First-principles data

formula; symmetry; system; method; remark; result
zinc-blende AlAs; F-43m; Si on Al's site next to Si on Al's site, in its lowest form at each charge; HSE06 hybrid DFT; not checked against measurements; "lowest principal elastic dipole moment at charge 0 (positive sign: defect expands the lattice) -4.8 eV; median of the three elastic dipole tensor eigenvalues for the defect with charge 0 (positive when the crystal tends to expand) -4.7 eV; maximum eigenvalue of the elastic dipole tensor P_ij for q = 0 (positive = expansive) 1.4 eV"
gaseous MoCl4(thf)2; -; name: tetrachlorobis(tetrahydrofuran)molybdenum; ωB97M-V//ωB97X-D3(BJ); the singlet is spin-contaminated, so the true gap is probably about twice this; electronic energy difference (singlet minus triplet) 0.29 eV
pseudomorphic Si0.5Ge0.5/Si(001); -; "Si atom (bonded to 3 Si at 2.35 to 2.42 Å; 2.1 Å from the defect's centre; 2.0 Å into the Si from the interface) at a Si vacancy (charge -2; 3.4 Å into the Si from the interface) in a stack"; HSE06 ΔSCF; "atoms' shifts narrowly missed their lab check; one small model of the interface; the frozen core made Si's shifts 12% too large in test molecules"; ΔBE (Si 2p, same atom, with defect minus without) -0.92 eV
gaseous Co(OAc)3; -; name: tris(acetato)cobalt; binary-encounter-Bethe (BEB) theory on G0W0 levels//ωB97X-D3(BJ); not checked against measurements; "total ionisation cross section σ_ion for 100 eV electrons 26.8 Å²; total ionisation cross section σ_ion for 200 eV electrons 23.1 Å²; total ionisation cross section σ_ion for 500 eV electrons 14.6 Å²; total ionisation cross section σ_ion for 1000 eV electrons 9.14 Å²"
gaseous SF3Br; -; name: bromotrifluorosulfur; binary-encounter-Bethe (BEB) theory on Hartree-Fock orbitals with an ωB97M-V threshold; not checked against measurements; "electron-impact ionization rate constant (Maxwellian EEDF, T_e = 2 eV) 7.6e-17 m³/s; electron-impact ionization rate constant (Maxwellian EEDF, T_e = 3 eV) 8.4e-16 m³/s"
BN; F-43m; C on B's site next to C on N's site, charge +1, spin 1/2, about Cs symmetry, nucleus: B with 3 N at 1.53 to 1.54 Å and 1 C at 1.72 Å, 1.72 Å from the atom with the most spin; HSE06 hybrid DFT; in a test radical the isotropic part was over 25% off the all-electron value; "isotropic hyperfine parameter a for ¹¹B 3.92 MHz; dipolar hyperfine coupling T of ¹¹B (A∥ = a_iso + 2T) 12.0 MHz"
bromellite (BeO); -; B_Be–F_O pair, Cs geometry, charge q = +1; PBEsol at r²SCAN's lattice; -; "average distance between the defect B atom and 3 neighboring O atoms 1.501 Å; average distance between the defect F atom and 3 neighboring Be atoms 1.665 Å"
aqueous SiF3-C(SiH3)3 + F⁻ reaction (Si-C cleavage, SiC or SiCO cluster model); -; plus 3 explicit H2O, etchant conc. 1 M, proceeding associatively; LC-ωPBE-D3(BJ)/SMD//B3LYP-D4; "this method missed its lab check; the change with temperature is unreliable; rough, as its top isn't a saddle"; per-bond log10 TST rate (rate in s⁻¹) for 1 M etchant at T = 80 °C -3.0
amorphous In-Ga oxide (In:Ga = 2:1); -; O atom (bonded to 3 In and 1 Ga at 1.96 to 2.25 Å), defect-free, quenched sample 5; LAK on r²SCAN geometries; "such values missed their lab check; a learned potential made the glass"; ¹⁷O QCC (C_Q) -2.04 MHz
Si(100)-(2×1), with one OH and one H on each dimer, and every OH on the same side of the row; -; "C atom (in a molecule with no bond to the surface; bonded to 3 H and N; one of 6 alike) of intact adsorbed HfCp(NMe2)3, coverage 0.85 per nm²"; PBEsol ΔSCF on r²SCAN+rVV10 geometries; "not checked against measurements; the surface is metastable, as it has a lower form"; ΔBE(C 1s) vs. C bonded to 3 H and 1 N in HfCp(NMe2)3(g) -0.39 eV
OH-terminated amorphous SiO2 (4.1 OH nm⁻²); -; "reaction O-H* + SiH3(NsBu2) → O-SiH3* + HNsBu2 (first ligand exchange; NsBu2 = di-sec-butylamido), in-plane supercell area of 1.45 nm²"; r²SCAN+rVV10; one patch of a glass that a learned potential made; "position of the slab's highest filled level on the vacuum scale prior to the reaction step -8.14 eV; vacuum-aligned lowest empty level of the slab before the surface reaction -1.94 eV; highest occupied level of the slab relative to the vacuum level after the reaction and removal of any gaseous product -7.99 eV; energy of the slab's lowest unoccupied state relative to the vacuum level after reaction and removal of any gas-phase product -1.82 eV"
a free-standing (011) film of 8 cation layers cut from polar orthorhombic (Pca21) Hf0.5Zr0.5O2; -; polar axis c, Hf and Zr in alternate planes, with 3 H2O taken up on each face and 1 × (H⁺ taken off on the positive face and H⁺ added on the negative face) per 37 Å² cell; r²SCAN+rVV10; not checked against measurements; "surface excess stress parallel to the cell edge of length 5.25 Å (positive values indicate tension) -0.23 N/m; surface stress in the in-plane direction orthogonal to the 5.25 Å edge of the surface cell (positive values tensile) 1.10 N/m; magnitude of the surface shear stress along the 5.25 Å cell edge 0.12 N/m"
OH-terminated anatase TiO2(001) (4.7 terminal OH nm⁻²); -; "surface O atom (bonded to H and Ti, and to Zr of the adsorbate; 0.4 Å above the adsorbate-free surface's top heavy atom) beside intact adsorbed ZrCl4, coverage 0.78 × 10¹⁴ cm⁻²"; r²SCAN ΔSCF on r²SCAN+rVV10 geometries; "its lab check passed, but had no case like this; the real surface's full reconstruction is left out"; "O 1s core-level binding energy (CLBE, from the surface's pre-adsorption vacuum level, aligned to one measured peak) 537.33 eV; binding energy offset of the oxygen 1s photoemission peak from the substrate's own peak 1.68 eV; initial-state part of BE(O 1s) − BE(substrate O 1s) 0.40 eV; screening component of the substrate-referenced oxygen 1s binding-energy shift 1.28 eV"
Pd2Si; P-62m, No. 189; isolated [2-1-10] nanowire with a diameter of 0.96 nm, made, 33 atoms/cell, cell formula Pd22Si11; r2SCAN meta-GGA; "this method missed its lab check on elements' work functions; partly reconstructed from the ideal cut"; electron work function 4.60 eV
bare (111)-oriented iridium surface; -; ordered monolayer of the sulfonic acid C18H38O3S (R-SO3H → RSO3* + ½ H2, R = octadecyl), packing density 5.24 molecules/nm², 1 per supercell; optB88-vdW on rev-vdW-DF2 geometries; "not checked against measurements; a thicker slab probably binds a little more strongly"; SAM formation energy per molecule vs the unfunctionalized surface and gas-phase precursor (negative if exothermic) -2.83 eV
ordered Ga0.875Al0.125As; F-43m, No. 216; point defect Cr_Ga, ordered-alloy cell, site 4a, As coordination number 4, mean interatomic distance to these As atoms 2.46 Å; r2SCAN meta-GGA; -; "Bader charge on Cr for defect charge state q = +1 1.03 e; Bader charge on Cr for defect charge state q = 0 1.00 e; Bader charge on Cr for defect charge state q = -1 0.93 e"
Al(111) with no preadsorbed species; -; "band of the Al-O stretch of O bonded to Al and Mo (mixed with the antisymmetric Al-O stretch of O bonded to three Al; one mode per cell) at the reacting site after the step MoO2Cl2 → MoOCl2* + O*, in-plane cell area of 1.1 nm²"; DFT (PBEsol); "such values missed their lab check in r2SCAN+rVV10; the product may have lower forms"; wave number (harmonic) 610 cm⁻¹
outward diffusion of H at the Cu(100) surface; -; the most weakly bound atom of an adsorbed layer of 15.4 H atoms/nm² (9 per cell), with the others left on the surface, from its most stable site up to 2.15 Å deep to that on the surface, no tunneling; BEEF-vdW + harmonic transition-state theory on rescaled rev-vdW-DF2 geometries and vibrations; "not checked against measurements; a host atom moved far off its site; metastable, as a structure with another adatom moved lies lower; rough, as the saddle is mainly a motion of other atoms; the saddle leads to a state with another adatom moved"; "log10 of the rate coefficient in 1/s at 200 °C 8.5; log10 of the rate coefficient in 1/s at 300 °C 9.3; log10 of the rate coefficient in 1/s at 400 °C 9.8"
amorphous Ga2O3; -; "Ga atom (bonded to 4 O; 3.77 Å from the defect) at an O vacancy (charge +2; the missing O was bonded to 2 Ga; nearest metals Ga at 2.5 Å, Ga at 2.9 Å, Ga at 3.2 Å, Ga at 3.4 Å and Ga at 3.6 Å)"; r2SCAN meta-GGA; "such values missed their lab check; a learned potential made the glass; includes a lasting rearrangement of the glass"; "⁷¹Ga quadrupolar coupling constant C_Q -17.9 MHz; η_Q 0.25"
monoclinic HfO2; P21/c, No. 14; Ca_Hf–S_O pair, charge 0, on the O site with 3 Hf at 2.04 to 2.14 Å, atom: Ca with 6 O at 2.15 to 2.38 Å and 1 S at 2.67 Å, part of the defect; HSE06 ΔSCF on r²SCAN geometries; such values missed their lab check, which had only other elements; Ca 2p core-level shift with respect to Ca_Hf in the -2 charge state 0.80 eV
gaseous Ta(NH2)4; -; name: tetraamidotantalum; G0W0@ωB97X-D3(BJ)//ωB97X-D3(BJ); not checked against measurements; "E_B of occupied level 7 (numbered from the HOMO, degenerate levels grouped) 13.6 eV; E_B of occupied level 8 (numbered from the HOMO, degenerate levels grouped) 15.7 eV; E_B of occupied level 9 (numbered from the HOMO, degenerate levels grouped) 15.9 eV; E_B of occupied level 10 (numbered from the HOMO, degenerate levels grouped) 25.4 eV"
tetragonal (P42/nmc) Hf0.75Zr0.25O2 with Ca on 6.25% of the cation sites and compensating vacancies on 3.12% of the O sites; -; stress-free, one quasi-random Hf23Zr7Ca2O62 cell; r²SCAN+rVV10; the tetragonal cell is distorted, and is tetragonal only on average; "effective coordination number of oxygen 3.4; average bond length of O 2.145 Å"
(0001) face of β-Si3N4 bearing 6.0 NH2 and 6.0 NH per 100 Å²; -; "reaction N-SiH2(NH2)* + NH3 → N-SiH(NH2)2* + H2 (co-reactant's ligand exchange; following N-H* + SiH2(NEt2)2 → N-SiH2(NEt2)* + HNEt2 and then N-SiH2(NEt2)* + NH3 → N-SiH2(NH2)* + HNEt2; the grafted Si is bonded to one NH of the surface), in-plane supercell area of 1.50 nm²"; rev-vdW-DF2//r²SCAN+rVV10; r2SCAN+rVV10 missed its lab check on barriers; "activation energy E_a measured from the adsorbed state 1.41 eV; ΔE‡ relative to separated reactants 1.03 eV; reverse barrier height measured from the adsorbed product state 1.59 eV"
wurtzite AlN; -; Zr_Al–Zr_Al pair, charge +1, spin 1/2, about Cs symmetry, nucleus: Zr with 4 N at 2.04 to 2.09 Å, part of the defect and with the most spin, mean of 2 alike; PBEsol on HSE06 geometries; -; spin-up minus spin-down electron count in the atom's Voronoi cell 0.281 electrons